Calculated properties

| Compound | Case | Functional | Remark | Result |
|---|---|---|---|---|
| W_Ga defect near the interface between amorphous Al2O3 and the amorphous InGaZnO4 beneath it | site in the amorphous InGaZnO4 film, 0.6 Å off interface 2, CN = 5 (O) | DFT-HSE06 | one site in one model; one charge is only metastable; the glass itself may hold the carrier; not converged with the cell's size | (+1/0) charge transition level above the a-InGaZnO4 VBM 3.29 eV; conduction band minimum of amorphous InGaZnO4 minus the (+1/0) charge transition level -0.67 eV; (+1/0) charge transition level above the a-Al2O3 VBM 3.17 eV; conduction band minimum of amorphous Al2O3 minus the (+1/0) charge transition level 2.27 eV |
| O vacancy with added S near the amorphous SiO2/amorphous InGaZnO4 interface | 1.3 Å deep in a-InGaZnO4, measured from interface 1 | DFT-HSE06 | one site in one model; a metastable level; the glass itself may hold the carrier; includes a wider rearrangement of the stack; an unsure charge correction; this method missed its lab check | (+4/+3) charge transition level above the a-InGaZnO4 VBM 2.43 eV |